First-principles data

Task: estimate the HSE result for a Ru-on-Ti substitution in tetragonal perovskite BaO3Ti (remark: By its imaginary polar vibration the perfect crystal would distort at 0 K, and these numbers are for the undistorted form).
Answer: luminescence band width at 300 K for capture of an electron by the defect with charge +1 0.64 eV

Task: estimate the r²SCAN with HSE06 band edges result for Co on W's site in beta-La2WO6 (P212121) (site 4a at 0.05 0.73 0.82) (remark: further charges may be stable).
Answer: luminescence band width at 300 K for capture of an electron by the defect with charge -1 0.57 eV

Task: estimate the r²SCAN with HSE06 band edges result for Nb on Zr's site in Ca3ZrSi2O9 (P21/c).
Answer: luminescence band width at 300 K for capture of a hole by the defect with charge 0 0.76 eV

Q: What does r²SCAN with HSE06 band edges give for a W-on-Ta substitution in Aurivillius-phase Bi2CaO9Ta2 (Cmc21, #36)?
A: The luminescence band width at 300 K for capture of a hole by the defect with charge 0 is 0.65 eV.